an O vacancy near the interface of Al2O3 on As-terminated GaAs(001) (1.8 Å into the amorphous Al2O3 from interface 1, the upper As-terminated (001) face of GaAs against Al2O3, at a site bonded to 3 Al) was studied in DFT (r2SCAN) (remark: one site in one model; one charge is only metastable; the glass itself may hold the carrier; the same calculation in HSE06 missed its lab check), where its transition level above valence band of GaAs (0/-1) equals 1.24 eV.